Simulation summary

With LDA, we obtain for SnPtS₄ [P3m1] a me* of 0.55 m_e.